Computed values

RPBE+D3 gives PbSiCl6 in C2 (+1.2% uniaxial strain along [100]) a calculated E_g (direct) of 3.742 eV. r2SCAN gives a two-dimensional crystal of ZrSeS a calculated E_g (direct) of 1.667 eV. HSE06 predicts that MgS (magnesium sulphide) in Fm-3m, cubic (on the lattice of MgSe) has a calculated E_g (direct) of 3.730 eV. HSE06@PBE predicts that a sheet of GeSb2Te4 (+0.75% biaxial strain in its plane) has a calculated E_g (direct) of 0.866 eV. GW (G₀W₀@PBEsol) predicts that In2GaP3 (indium gallium phosphide) in Imm2, orthorhombic (-0.75% uniaxial strain along [100]) has a calculated E_g (direct) of 1.659 eV. SCAN gives a two-dimensional crystal of SnSiS2Se2 (+2.4% biaxial strain in its plane) a calculated E_g (direct) of 0.913 eV. HSE06@PBE predicts that cubic perovskite rubidium cadmium trifluoride (+0.75% shear strain between [001] and [110]) has a calculated E_g (direct) of 6.920 eV. PBE0@PBE gives GeSi3O8 in P2/m a calculated E_g (direct) of 6.666 eV. RPBE gives ScTaO4 (scandium tantalate) in P2/c, monoclinic (on the lattice of YTaO4) a calculated E_g (direct) of 3.667 eV. rVV10 gives B6N5As in R32, rhombohedral a calculated E_g (direct) of 1.650 eV. SCAN predicts that ordered Hf0.75Zr0.25O2 in P1, triclinic (-0.75% biaxial strain in the (001) plane) has a calculated E_g (direct) of 4.858 eV. r2SCAN predicts that BaCaHf2O6 (barium calcium hafnium oxide) in P4/mmm, tetragonal (at 10 GPa) has a calculated E_g (direct) of 4.571 eV.